Calculated properties

When sinoite (Si$_{2}$ON$_{2}$) is calculated with r2SCAN, the theoretical density is 2.80 g/cm³, the ΔE vs. competing phases is -26 meV per atom and the cohesive energy is 6.18 eV atom⁻¹. In experiments on it, the density is 2.84 g/cm³ (sinoite, calculated from X-ray cell). When Mg4CdSb10 (space group I41) (temperature: 600, bands: hse06, carriers: holes, doping: 19) is calculated with AMSET without the carriers' screening of phonons (r2SCAN's bands fitted to HSE06's, with spin-orbit coupling), the p-type carrier mobility at 600 K computed with AMSET is 43 cm² V⁻¹ s⁻¹, the AMSET hole mobility along the second-best axis at 600 K is 43 cm² V⁻¹ s⁻¹, the ratio of POP to total scattering rate for holes in the pristine crystal at T = 600 K is 89 %, the polar optical phonon scattering rate of holes in the pure crystal at 600 K is 59.9 per ps, the hole mobility at p = 10¹⁹ cm⁻³ and 600 K (AMSET) is 34 cm² V⁻¹ s⁻¹ and the electrical conductivity σ computed with AMSET for 10¹⁹ cm⁻³ hole doping at 600 K is 54 S/cm. We ran Boltzmann equation in r2SCAN on AlN and found that its coherence fraction κ$_{C}$/(κ$_{P}$ + κ$_{C}$) at 300 K from r2SCAN BTE calculations is 0.03 %, its lattice thermal conductivity anisotropy ratio κ$_{max}$/κ$_{min}$ at 300 K (BTE, r2SCAN) is 1.12, its minimum principal component of κ$_{ph}$(300 K) from the BTE at the r²SCAN level is 311.76 W/mK, its mean ratio of phonon line width to phonon frequency at 300 K (DFT-BTE, r2SCAN) is 0.19 %, its r2SCAN BTE lattice thermal conductivity at 300 K, averaged over x, y and z is 336.91 W/mK and its r2SCAN orientationally averaged lattice thermal conductivity κ$_{lat}$ for 20 nm grains at 300 K is 36.5 W/mK. In experiments on it, the thermal conductivity is 180 W/(m K) (ceramic, sintered). When monoclinic ScGaTi$_{2}$NbSbO$_{12}$ (space group Cm) is calculated with r2SCAN, the ε$_{s}$ is 34.8. When orthorhombic BaRe$_{2}$Si$_{2}$ (space group Fddd) is calculated with r2SCAN (remark: the magnetic order is undecided), the site magnetic moment (max.) is 0.47 μB, the saturation magnetization is 0.15 T, the absolute value of the spin polarization at E$_{F}$ is 39 % and the energy of the lowest non-ferromagnetic order relative to the ferromagnetic state is 3 meV per magnetic atom. When monoclinic Pt$_{8}$Si$_{3}$B (space group Cm) is calculated with r2SCAN, the K$_{0}$ is 229 GPa. We ran r2SCAN on BaO2 (space group Pnnm) and found that its shear modulus μ is 32 GPa and its Young's modulus E is 84 GPa. When the (11-20) surface of ZnInON (space group P3m1) is calculated with r2SCAN, the E$_{vac}$ − E$_{VBM}$ is 5.49 eV.